1. Fe2Co3Pt in Cmmm, (100)-plane biaxial strain: +1.6%, cell clamped out of plane: GGA-PBEsol average nearest-neighbor distance 2.444 angstrom, d_min(Pt–first shell) 2.498 angstrom, maximum first-shell Pt–neighbour separation r_max 2.880 angstrom
2. ScInO3 in P63/mmc, at the lattice parameters of ScGaO3: GGA-PBEsol average nearest-neighbor distance 2.001 angstrom, In-site bond length averaged over the 5 nearest neighbours 1.963 angstrom
3. SrCeH6 in R-3m, sheared by +3.38% between the [0001] and [1-100] axes: GGA-PBEsol average nearest-neighbor distance 2.118 angstrom, d_min(Ce–first shell) 2.242 angstrom, maximum first-shell Ce–neighbour separation r_max 2.469 angstrom
4. ordered Ge0.5Si0.5S2 in I-4, uniaxial [110] strain of +3.6%, laterally clamped: GGA-PBE average nearest-neighbor distance 2.171 angstrom, d_min(S–first shell) 2.152 angstrom, maximum first-shell S–neighbour separation r_max 2.268 angstrom
5. GeSSe in P3m1, on the lattice of SnSSe: PBE+D3(BJ) average nearest-neighbor distance 2.566 angstrom, Ge-site bond length averaged over the 6 nearest neighbours 2.577 angstrom
6. Mg5ZnO6 in C2/m, -3.6% uniaxial strain along [100], other dimensions held: GGA-PBEsol average nearest-neighbor distance 2.034 angstrom, d_min(Zn–first shell) 2.055 angstrom, maximum first-shell Zn–neighbour separation r_max 2.138 angstrom
7. Ni2AuInSb in P3m1, at the lattice parameters of Ni2CuInSb: GGA-PBEsol average nearest-neighbor distance 2.518 angstrom, Au-site bond length averaged over the 11 nearest neighbours 2.775 angstrom
8. stannite-type Cu2CdSnSe4, (001)-plane biaxial strain: -2.4%, cell clamped out of plane: GGA-PBEsol average nearest-neighbor distance 2.407 angstrom, d_min(Cu–first shell) 2.350 angstrom, maximum first-shell Cu–neighbour separation r_max 2.350 angstrom
9. ordered Cd0.75Zn0.25S in P-43m, sheared by +3% between the [001] and [110] axes: GGA-PBEsol average nearest-neighbor distance 2.404 angstrom, d_min(S–first shell) 2.332 angstrom, maximum first-shell S–neighbour separation r_max 2.522 angstrom
10. ordered Al0.5Ga0.5As in P-4m2, at the lattice parameters of AlGaP2: GGA-PBE average nearest-neighbor distance 2.383 angstrom, As-site bond length averaged over the 4 nearest neighbours 2.384 angstrom
11. cubic double perovskite Sr2FeMoO6, at 2 gigapascals: GGA-PBEsol average nearest-neighbor distance 2.097 angstrom
12. ordered WS1.5Se0.5, two-dimensional structure, ΔL/L0 = +1% along the in-plane direction orthogonal to a shortest lattice vector, other dimensions clamped: GGA-PBEsol average nearest-neighbor distance 2.421 angstrom, height difference Δz between the highest and lowest atoms 3.278 angstrom, d_min(S–first shell) 2.399 angstrom, maximum first-shell S–neighbour separation r_max 2.409 angstrom
13. TaVO4 in Pmn21, at the lattice parameters of TaNbO4: GGA-PBEsol average nearest-neighbor distance 1.936 angstrom, V-site bond length averaged over the 6 nearest neighbours 2.043 angstrom
14. BaTiO3 in Pm-3m, on the lattice of BaPbO3: GGA-PBEsol average nearest-neighbor distance 2.324 angstrom, Ti-site bond length averaged over the 6 nearest neighbours 2.146 angstrom
15. TaMoS4, sheet, +0.8% biaxial strain in its plane: GGA-PBEsol average nearest-neighbor distance 2.420 angstrom, height difference Δz between the highest and lowest atoms 3.099 angstrom, d_min(S–first shell) 2.415 angstrom, maximum first-shell S–neighbour separation r_max 2.458 angstrom
16. ordered SnPtS3.5Se0.5 in Cm, uniaxial [100] strain of +3%, laterally clamped: r2SCAN+D3(BJ) average nearest-neighbor distance 2.458 angstrom, d_min(Pt–first shell) 2.390 angstrom, maximum first-shell Pt–neighbour separation r_max 2.497 angstrom
17. SrCd2Sb2 in P-3m1, at the lattice parameters of BaCd2Sb2: GGA-PBE average nearest-neighbor distance 3.067 angstrom, Sr-site bond length averaged over the 6 nearest neighbours 3.498 angstrom
18. Ti2MoAlC2 in P63mc, (11-20)-plane biaxial strain: -3%, cell clamped out of plane: r2SCAN meta-GGA average nearest-neighbor distance 2.169 angstrom, d_min(C–first shell) 2.035 angstrom, maximum first-shell C–neighbour separation r_max 2.167 angstrom
19. Co15Al4 in P4/mmm, (001)-plane biaxial strain: -3%, cell clamped out of plane: GGA-PBEsol average nearest-neighbor distance 2.386 angstrom, d_min(Al–first shell) 2.432 angstrom, maximum first-shell Al–neighbour separation r_max 2.469 angstrom
20. CuMgSe2 in P-6m2, at the lattice parameters of CuMgS2: PBE+D3(BJ) average nearest-neighbor distance 2.330 angstrom, mean distance between the Se site and its first-shell neighbors 2.349 angstrom
21. Al3NSb2 in I-4m2, at the lattice parameters of Al3NAs2: GGA-PBE average nearest-neighbor distance 2.217 angstrom, Sb-site bond length averaged over the 4 nearest neighbours 2.520 angstrom
22. GeTe, two-dimensional structure: DFT-LDA average nearest-neighbor distance 2.697 angstrom, height difference Δz between the highest and lowest atoms 3.015 angstrom, lattice parameter along the a axis 4.137 angstrom, cell length b 4.238 angstrom, Ge-site bond length averaged over the 5 nearest neighbours 2.926 angstrom
23. SnZrNb2S8 in P3m1, (0001)-plane biaxial strain: +1.6%, cell clamped out of plane: PBE+D3(BJ) average nearest-neighbor distance 2.530 angstrom, d_min(Zr–first shell) 2.541 angstrom, maximum first-shell Zr–neighbour separation r_max 2.542 angstrom
24. Sr6Ru2ZnO12 in C2/m, (001)-plane biaxial strain: +2.25%, cell clamped out of plane: GGA-PBE average nearest-neighbor distance 2.134 angstrom, d_min(Zn–first shell) 2.082 angstrom, maximum first-shell Zn–neighbour separation r_max 2.154 angstrom